Calculated properties

WC gives Si3P4 (I-43d) (remark: doubtful) a density of states within about 0.4 eV of the Fermi level of 0.281 states/eV per atom.
DFT (PBEsol) gives Co3Pt4Sn4 (P3m1) a density of states within about 0.4 eV of the Fermi level of 0.812 states/eV per atom, a spin polarisation near the Fermi level of -8.92 % and a largest spin moment on one atom of 0.546 μB.
DFT (PBEsol) predicts that NbBi2O6 (Pbca) (P = 10 GPa) has a density of states within about 0.4 eV of the Fermi level of 0.366 states/eV per atom.
DFT (PBE) gives Pd4Cu5Sn3 (P3m1) a density of states within about 0.4 eV of the Fermi level of 0.357 states/eV per atom.